Computed values

Q: What does r²SCAN give for an O vacancy near the interface of Al-doped HfO2/SiO2 on Si(001) (0.2 Å into the amorphous HfO2 from interface 3, the second interface of SiO2 with HfO2, total charge 0, reaction: the O vacancy + H2 → 2 H on its cations) (remark: one path at one site in one model; may include a change elsewhere in the stack; not checked against measurements)?
A: The EIS relative to neutral site + H2(g) is -0.05 eV, the ETS relative to neutral site + H2(g) is 0.29 eV and the ΔEFS vs. neutral site + H2(g) is -0.05 eV.

Task: estimate the r2SCAN+rVV10 result for an intact Ge–O bond near the interface between HfO2 and Ge(001) (0.0 Å into the Ge from interface 1, the upper (001) face of Ge against HfO2, total charge 0, reaction: Ge-O + H2 → Ge-H + H-O) (remark: one path at one site in one model; the bonds that change differ from those named; an end point may not be fully relaxed; not checked against measurements).
Answer: EIS relative to neutral site + H2(g) 0.04 eV, ETS relative to neutral site + H2(g) 1.80 eV and ΔEFS vs. neutral site + H2(g) 0.18 eV

Task: estimate the HISS result for an O vacancy near the interface of amorphous HfO2 on amorphous SiO2 (model 2) (2.6 Å into the amorphous HfO2 from interface 1, total charge 0, reaction: the O vacancy + H2 → 2 H on its cations) (remark: one path at one site in one model; not checked against measurements).
Answer: EIS relative to neutral site + H2(g) 0.65 eV and ETS relative to neutral site + H2(g) 1.31 eV

Q: What does HISS give for an O vacancy near the interface of Al2SiO5 on GaN(0001) (0.8 Å into the amorphous Al2SiO5 from interface 1, the Ga face, (0001), of GaN against Al2SiO5, total charge 0, reaction: the O vacancy + H2 → 2 H on its cations) (remark: one path at one site in one model; the reactants have a lower arrangement; not checked against measurements)?
A: The EIS relative to neutral site + H2(g) is 1.04 eV.

Q: What does r2SCAN+rVV10 give for an O vacancy near the interface of SiO2 on Si0.5Ge0.5(001) at the in-plane lattice constant of Si (2.0 Å into the amorphous SiO2 from interface 1, total charge 0, reaction: Si-Si + H2 → Si-H + H-Si) (remark: one path at one site in one model; may include a change elsewhere in the stack; not checked against measurements)?
A: The EIS relative to neutral site + H2(g) is 0.11 eV, the ETS relative to neutral site + H2(g) is 1.93 eV and the ΔEFS vs. neutral site + H2(g) is -0.39 eV.

Q: What does HSE06+D3(BJ) give for an O vacancy near the interface of amorphous Al2O3 on SnO(001) (2.7 Å into the amorphous Al2O3 from interface 1, total charge 0, reaction: the O vacancy + H2 → 2 H on its cations) (remark: one path at one site in one model; not checked against measurements)?
A: The EIS relative to neutral site + H2(g) is -0.13 eV and the ETS relative to neutral site + H2(g) is 0.35 eV.

Task: estimate the HSE06 result for an O vacancy near the interface of amorphous La2O3 on amorphous SiO2 (1.2 Å into the amorphous SiO2 from interface 1, total charge 0, reaction: Si-Si + H2 → Si-H + H-Si) (remark: one path at one site in one model; may include a change elsewhere in the stack; not checked against measurements).
Answer: EIS relative to neutral site + H2(g) 0.11 eV, ETS relative to neutral site + H2(g) 2.30 eV and ΔEFS vs. neutral site + H2(g) -0.36 eV

Q: What does r²SCAN give for a regular In-O bond near the interface of Al2O3 on In-terminated InP(001) (0.5 Å into the amorphous Al2O3 from interface 1, the upper cation-terminated (001) face of InP against Al2O3, total charge 0, reaction: In-O + H2 → In-H + H-O) (remark: one path at one site in one model; the bonds that change differ from those named; may include a change elsewhere in the stack; not checked against measurements)?
A: The EIS relative to neutral site + H2(g) is 0.56 eV and the ETS relative to neutral site + H2(g) is 0.84 eV.

Task: estimate the HSE06 result for an O vacancy near the interface of SiO2 with the polar basal-plane faces of 4H-SiC, model 3 (0.6 Å into the amorphous SiO2 from interface 1, the Si face, (0001), of 4H-SiC against SiO2, total charge 0, reaction: Si-Si + H2 → Si-H + H-Si) (remark: one path at one site in one model; not checked against measurements).
Answer: EIS relative to neutral site + H2(g) 0.01 eV, ETS relative to neutral site + H2(g) 2.67 eV and ΔEFS vs. neutral site + H2(g) 1.34 eV

Q: What does HISS give for regular Si–O bond near the interface between amorphous SiO2 and amorphous Hf0.5Zr0.5O2 on top of it (1.5 Å into the amorphous SiO2 from interface 1, total charge 0, reaction: Si-O + H2 → Si-H + H-O) (remark: one path at one site in one model; not checked against measurements)?
A: The EIS relative to neutral site + H2(g) is 0.64 eV, the ETS relative to neutral site + H2(g) is 1.50 eV and the ΔEFS vs. neutral site + H2(g) is 0.33 eV.

Task: estimate the RPBE result for O vacancy in the vicinity of the a-Al2O3/a-ZrO2 interface (5.2 Å into the amorphous Al2O3 from interface 1, total charge 0, reaction: the O vacancy + H2 → 2 H on its cations) (remark: one path at one site in one model; not checked against measurements).
Answer: EIS relative to neutral site + H2(g) 1.11 eV, ETS relative to neutral site + H2(g) 1.72 eV and ΔEFS vs. neutral site + H2(g) -0.03 eV

Q: What does r2SCAN+rVV10 give for V_O near the HfO2/Si(001) interface (1.1 Å into the amorphous HfO2 from interface 1, the upper (001) face of Si against HfO2, total charge 0, reaction: the O vacancy + H2 → 2 H on its cations) (remark: one path at one site in one model; the bonds that change differ from those named; the reactants have a lower arrangement; not checked against measurements)?
A: The EIS relative to neutral site + H2(g) is 0.30 eV.